Calculated properties

We ran HSE06+D3(BJ) on Sb₄Se₃ (Pnma) (remark: without LO-TO splitting) and found that its highest optical phonon frequency at Γ is 225 cm^-1.